Calculated properties

| crystal | symmetry | system | method | remark | shortest interatomic distance from Si in the bulk crystal (charge state -1) [angstrom] | Löwdin atomic charge on Si in the bulk (q = -1) [e] |
|---|---|---|---|---|---|---|
| cubic GaP | F-43m, No. 216 | Si dopant on the P sublattice at the Ga-core Lomer dislocation (pure edge), Burgers vector 1/2⟨110⟩, line along ⟨110⟩, glide plane (001), core structure: 5/7 ring, one defect per 15.4 Å of line | DFT (r2SCAN) | the crystal between the cell's cores is strongly sheared | 2.35 | -0.08 |